First-principles data

compound  space group  functional  result
K3HgNi2F9  P-3m1  r²SCAN+U  hole effective mass in the ab plane 4.6 m₀; hole effective mass along [001] 4.6 m₀
Mn2WO5  C2/c  r²SCAN+U  hole mass along an axis tilted 12° from [101] 2.1 m₀; hole mass along an axis tilted 12° from [10−1] 2.9 m₀; hole effective mass along the b axis 4.1 m₀
Ra3TiO5  I4/mcm  r2SCAN  hole effective mass in the ab plane 0.81 m₀
TlInF3  I4/mmm  r2SCAN  hole effective mass in the ab plane 1.9 m₀